Computed values

Within rev-vdW-DF2, benzotriazole adsorbed on bare TiN(100) (coverage 0.86 per nm², intact) (remark: the program warned about an electronic state) is found to have a shortest adsorbate–surface N–Ti distance of 2.21 Å.